First-principles data

Calculations on Li8BC7 (C2/m) (far pair) with r2SCAN yield a d_min(B–B) of 3.913 Å.